Calculated properties

We ran PET-OMAD-S (machine-learned potential) on cotunnite-type MgH2 and found that its ΔE relative to Pbcn is 62.42 meV per atom.